Q: What does PBE give for monoclinic VMnBeO7 (P2_1)?
A: The magnetic moment is 0.00 μB/atom.

Q: What does r2SCAN give for CuHgReO4 (F-43m)?
A: The formation energy is -1.19 eV/atom.

Q: What does r2SCAN give for rhombohedral Be2CaTeO6 (R-3)?
A: The magnetic moment is 0.00 μB/atom.

Q: What does r2SCAN+U give for rhombohedral MoGaFe2O6 (R3)?
A: The largest atomic moment is 3.94 μB, the magnetisation is 0.77 T and the lead of parallel spins over the best other order is -190.8 meV per magnetic atom.

Q: What does r2SCAN+rVV10 give for monoclinic TaSbIF7 (P2_1)?
A: The density is 4.99 g/cm³, the energy above competing phases is 33 meV/atom and the cohesive energy is 4.66 eV/atom.

Q: What does HSEsol give for trigonal Au3KTe2 (P-3m1)?
A: The computed band gap is 1.38 eV.

Task: estimate the r2SCAN+U result for garnet-type Al2Mn3Ge3O12.
Answer: density 4.96 g/cm³ and energy above competing phases -13 meV/atom
Experiment gives it a density of 4.96 g/cm³ (garnet, X-ray density).

Q: What does r2SCAN give for orthorhombic Bi2Ni3S2 (Cmcm) (no spin)?
A: The density is 8.53 g/cm³, the cohesive energy is 3.79 eV/atom and the states at Fermi level is 0.33 per eV per atom.
Experimentally, Bi2Ni3S2 (parkerite, Pmc21) has a density of 8.4 g/cm³.

Task: estimate the r2SCAN result for cubic RbAlO2 (rubidium aluminate) (Fd-3m).
Answer: formation energy -2.77 eV/atom

Task: estimate the r2SCAN result for tetragonal MgDy2Ge2 (P4/mbm) (remark: 4f moments left out).
Answer: magnetic moment 0.00 μB/atom

Q: What does r2SCAN+rVV10 give for tetragonal BaAgSeF (P4/nmm)?
A: The magnetic moment is 0.00 μB/atom.

Task: estimate the HSEsol result for trigonal K2HfCl6 (potassium hexachlorohafnate) (P-31m).
Answer: formation energy -2.08 eV/atom
As measured, K2HfCl6 (Fm-3m) has a formation enthalpy of -1957 kJ/mol (298 K).

Q: What does r2SCAN give for orthorhombic AlPt3Y2 (Immm)?
A: The density is 11.20 g/cm³, the energy above competing phases is 58 meV/atom, the cohesive energy is 6.06 eV/atom and the states at Fermi level is 0.39 per eV per atom.

Task: estimate the r2SCAN result for monoclinic FeMnF6 (C2/c).
Answer: formation energy -2.69 eV/atom

Task: estimate the r2SCAN+rVV10 result for tetragonal ThOTe (thorium oxytelluride) (P4/nmm).
Answer: density 9.58 g/cm³, energy above competing phases -97 meV/atom and cohesive energy 6.84 eV/atom
Experiment gives it a density of 9.72 g/cm³ (PbFCl type, X-ray density, X-ray diffraction).

Q: What does r2SCAN give for CaSn2 (Cmcm)?
A: The magnetic moment is 0.00 μB/atom.

Task: estimate the PBE result for vacancy-ordered double perovskite Rb2SnBr6 (Fm-3m).
Answer: formation energy -1.22 eV/atom

Task: estimate the r2SCAN+U+rVV10 result for MnTiI4 (P2/m).
Answer: density 4.94 g/cm³ and energy above competing phases 0 meV/atom

Q: What does r2SCAN+rVV10 give for tetragonal Pt2CoFe (P4/mmm)?
A: The magnetic moment is 1.49 μB/atom.

Q: What does HSE06 give for orthorhombic CuK2N (Pnma)?
A: The volume is 20.8 Å³/atom.

Q: What does r2SCAN give for cubic RaRbTeI (F-43m)?
A: The formation energy is -1.78 eV/atom.

Q: What does r2SCAN give for rhombohedral Ir3Ca2Li (R-3m)?
A: The volume is 17.8 Å³/atom.

Q: What does r2SCAN+rVV10 give for NaAgHg2F6 (R3)?
A: The volume is 14.1 Å³/atom.

Task: estimate the r2SCAN result for hexagonal Sc3B5C (P-62m).
Answer: computed band gap 0.00 eV

Q: What does r2SCAN+U give for rhombohedral PdNiK2F6 (R32)?
A: The magnetic moment is 0.00 μB/atom.

Task: estimate the r2SCAN+rVV10 result for orthorhombic Ni2KTeO6 (Ama2).
Answer: magnetic moment 0.00 μB/atom

Q: What does PBE give for Ge2TeSe (R3m)?
A: The density is 5.62 g/cm³, the energy above competing phases is 11 meV/atom and the cohesive energy is 3.27 eV/atom.

Q: What does r2SCAN+D4 give for CN2S2Br2 (P21/m)?
A: The volume is 21.6 Å³/atom.

Task: estimate the r2SCAN result for cubic In3Pd4Gd (Im-3m) (remark: the magnetic order is undecided).
Answer: largest atomic moment 7.03 μB, magnetisation 0.57 T, size of the spin polarisation at Fermi level 7 % and lead of parallel spins over the best other order 3 meV per magnetic atom

Task: estimate the PBE result for TiCuSi (Pnma).
Answer: volume 13.9 Å³/atom

Task: estimate the r2SCAN+U+rVV10 result for SrCoI4 (I41/a).
Answer: largest atomic moment 2.61 μB, magnetisation 0.00 T and lead of parallel spins over the best other order -4 meV per magnetic atom

Q: What does r2SCAN give for tetragonal RuBaH8 (I-4m2)?
A: The density is 3.92 g/cm³, the energy above competing phases is -27 meV/atom and the cohesive energy is 3.03 eV/atom.